{"formula": "Sc4CGa2", "sg": "I4/mmm, No. 139", "xc": "DFT (LDA)", "DOS within ~0.2 eV of EF [states/eV per atom]": 0.442}
{"formula": "ordered In0.4Sc0.2Al0.4N", "sg": "I-4m2, No. 119", "xc": "PET-OMAD-S (machine-learned potential)", "formation energy [eV per atom]": -0.87}
{"formula": "Y4GeBiSe2", "sg": "Imma", "xc": "DFT (r2SCAN)", "DOS within ~0.4 eV of EF [states/eV per atom]": 0.270}
{"formula": "titanium molybdenum iron arsenide (TiMoFe2As4)", "sg": "Pm, No. 6", "xc": "hybrid DFT (HSE06)", "DOS within ~0.2 eV of EF [states/eV per atom]": 0.165, "spin polarization near the Fermi level [%]": 28.26, "largest on-site spin moment [μB]": 3.195}